First-principles data

With HSE06, we obtain for the (010) facet of Y5CS5 (No. 12) (8.1 Å thick) a work function of 2.79 eV. With LDA, we obtain for the (110) surface of Co3Cu2Al8 (Cmmm) (13.1 Å film) a work function of 4.30 eV. With HSE12, we obtain for the (110) facet of Sr2Ca (No. 139) (5.8 Å thick) a work function of 2.47 eV. Calculations on a (100) surface slab of TiCo2Al2 (film thickness ~11 Å) with r2SCAN (remark: doubtful) yield a work function of 3.82 eV.